First-principles data

| Crystal | Space group | Theory | Mean Bader charge (Ag) [e] | Mean Bader charge (Au) [e] | Mean Bader charge (In) [e] |
|---|---|---|---|---|---|
| AgAuIn2 | Amm2 | DFT-r2SCAN | -0.33 | -0.81 | 0.57 |